MgAs2P2 (No. 14)
functional: SCAN+rVV10
onset of strong absorption (10 per μm): 2.114 eV
reflectance at 589 nm: 34.12 %
refractive index at 589 nm: 3.748
extinction coefficient at 589 nm: 0.462
refractive index at 193 nm: 1.860
extinction coefficient at 193 nm: 2.656

Rh4P4Se3S (No. 146)
functional: r²SCAN
onset of strong absorption (10 per μm): 1.905 eV
reflectance at 589 nm: 52.38 %
refractive index at 589 nm: 5.849
extinction coefficient at 589 nm: 1.490
refractive index at 193 nm: 1.532
extinction coefficient at 193 nm: 2.313

LiAg3Cl4 (No. 121)
functional: HSE06
onset of strong absorption (10 per μm): 5.602 eV
reflectance at 589 nm: 7.239 %
refractive index at 589 nm: 1.736
extinction coefficient at 589 nm: 0.000
refractive index at 193 nm: 1.929
extinction coefficient at 193 nm: 0.244

SrSeV2O8 (No. 12)
functional: HSE06
onset of strong absorption (10 per μm): 3.193 eV
reflectance at 589 nm: 16.74 %
refractive index at 589 nm: 2.385
extinction coefficient at 589 nm: 0.000
refractive index at 193 nm: 2.300
extinction coefficient at 193 nm: 1.192

rock-salt potassium bromide
functional: PBEsol
onset of strong absorption (10 per μm): 5.256 eV
reflectance at 589 nm: 7.318 %
refractive index at 589 nm: 1.742
extinction coefficient at 589 nm: 0.000
refractive index at 193 nm: 2.406
extinction coefficient at 193 nm: 0.645
measured: refractive index = 1.56 (at 632 nm)

tetragonal germanium dioxide
functional: SCAN
onset of strong absorption (10 per μm): 4.742 eV
reflectance at 589 nm: 11.58 %
refractive index at 589 nm: 2.031
extinction coefficient at 589 nm: 0.000
refractive index at 193 nm: 2.295
extinction coefficient at 193 nm: 0.297
measured: refractive index = 2.016 (crystalline, 6-coordinated Ge, at 589 nm, mean over crystal directions if anisotropic)

AgZnInS3 (No. 1)
functional: HSE06
onset of strong absorption (10 per μm): 3.380 eV
reflectance at 589 nm: 19.54 %
refractive index at 589 nm: 2.578
extinction coefficient at 589 nm: 0.118
refractive index at 193 nm: 2.633
extinction coefficient at 193 nm: 1.254

RbICl6 (R-3m)
functional: HSE06
onset of strong absorption (10 per μm): 2.988 eV
reflectance at 589 nm: 14.46 %
refractive index at 589 nm: 2.227
extinction coefficient at 589 nm: 0.000
refractive index at 193 nm: 1.183
extinction coefficient at 193 nm: 1.627

K4Li3AgTi2S8 (No. 1)
functional: PBEsol
onset of strong absorption (10 per μm): 2.301 eV
reflectance at 589 nm: 20.68 %
refractive index at 589 nm: 2.602
extinction coefficient at 589 nm: 0.383
refractive index at 193 nm: 1.766
extinction coefficient at 193 nm: 1.298

BaSrPbS4 (No. 11)
functional: r²SCAN
onset of strong absorption (10 per μm): 2.577 eV
reflectance at 589 nm: 20.95 %
refractive index at 589 nm: 2.651
extinction coefficient at 589 nm: 0.289
refractive index at 193 nm: 2.058
extinction coefficient at 193 nm: 1.614

Mg2Zn4Se4TeS (No. 8)
functional: r²SCAN
onset of strong absorption (10 per μm): 3.502 eV
reflectance at 589 nm: 20.55 %
refractive index at 589 nm: 2.658
extinction coefficient at 589 nm: 0.015
refractive index at 193 nm: 1.997
extinction coefficient at 193 nm: 1.949

ZnCd4SeS4 (No. 1)
functional: PBEsol
onset of strong absorption (10 per μm): 2.708 eV
reflectance at 589 nm: 22.33 %
refractive index at 589 nm: 2.756
extinction coefficient at 589 nm: 0.295
refractive index at 193 nm: 1.950
extinction coefficient at 193 nm: 1.766

SrSe3 (P-421m)
functional: r2SCAN+rVV10
onset of strong absorption (10 per μm): 2.226 eV
reflectance at 589 nm: 32.98 %
refractive index at 589 nm: 3.660
extinction coefficient at 589 nm: 0.360
refractive index at 193 nm: 1.978
extinction coefficient at 193 nm: 1.619

Rh4BiP3S4 (No. 146)
functional: SCAN+rVV10
onset of strong absorption (10 per μm): 1.729 eV
reflectance at 589 nm: 49.85 %
refractive index at 589 nm: 5.278
extinction coefficient at 589 nm: 1.639
refractive index at 193 nm: 1.634
extinction coefficient at 193 nm: 2.200

AgH4WNS4 (I-4), As substituting for N, 1 in 4
functional: rev-vdW-DF2
onset of strong absorption (10 per μm): 1.956 eV
reflectance at 589 nm: 33.75 %
refractive index at 589 nm: 3.464
extinction coefficient at 589 nm: 0.994
refractive index at 193 nm: 1.787
extinction coefficient at 193 nm: 1.403

CdSe (P42/mnm)
functional: r²SCAN
onset of strong absorption (10 per μm): 2.818 eV
refractive index at 193 nm: 2.166
extinction coefficient at 193 nm: 1.581
measured: CdSe (wurtzite, P63mc): refractive index = 2.57 (single crystal)

TlLaIn2Cl6 (No. 146)
functional: PBEsol
onset of strong absorption (10 per μm): 3.447 eV
reflectance at 589 nm: 14.08 %
refractive index at 589 nm: 2.201
extinction coefficient at 589 nm: 0.000
refractive index at 193 nm: 1.650
extinction coefficient at 193 nm: 1.624

Cd2TaNbO7 (No. 8)
functional: HSE06
onset of strong absorption (10 per μm): 5.250 eV
reflectance at 589 nm: 10.12 %
refractive index at 589 nm: 1.933
extinction coefficient at 589 nm: 0.000
refractive index at 193 nm: 2.391
extinction coefficient at 193 nm: 0.661

ZnSe (zinc selenide) (No. 136)
functional: revTPSS
onset of strong absorption (10 per μm): 3.157 eV
refractive index at 193 nm: 2.365
extinction coefficient at 193 nm: 2.002
measured: ZnSe (F-43m): refractive index = 2.42 (mid-infrared)

SrMg2Al2N4 (No. 8)
functional: HSE06
onset of strong absorption (10 per μm): 4.630 eV
reflectance at 589 nm: 13.27 %
refractive index at 589 nm: 2.146
extinction coefficient at 589 nm: 0.000
refractive index at 193 nm: 2.451
extinction coefficient at 193 nm: 1.001

Sr2MgH6 (No. 164)
functional: TASK
onset of strong absorption (10 per μm): 5.160 eV
reflectance at 589 nm: 9.482 %
refractive index at 589 nm: 1.890
extinction coefficient at 589 nm: 0.000
refractive index at 193 nm: 2.419
extinction coefficient at 193 nm: 1.043

AlIn2Ga3PAs5 (No. 146)
functional: HSE06
onset of strong absorption (10 per μm): 2.649 eV
reflectance at 589 nm: 30.34 %
refractive index at 589 nm: 3.440
extinction coefficient at 589 nm: 0.196
refractive index at 193 nm: 1.762
extinction coefficient at 193 nm: 2.839

CaAl2O4 (monocalcium aluminate) (No. 11)
functional: PBEsol
onset of strong absorption (10 per μm): 5.835 eV
reflectance at 589 nm: 9.045 %
refractive index at 589 nm: 1.860
extinction coefficient at 589 nm: 0.000
refractive index at 193 nm: 2.264
extinction coefficient at 193 nm: 0.295
measured: CaAl2O4 (P21/c): refractive index = 1.643 (at 589 nm, single value)

CdAl4As4Se (No. 8)
functional: r²SCAN
onset of strong absorption (10 per μm): 3.057 eV
reflectance at 589 nm: 27.11 %
refractive index at 589 nm: 3.172
extinction coefficient at 589 nm: 0.001
refractive index at 193 nm: 1.524
extinction coefficient at 193 nm: 2.443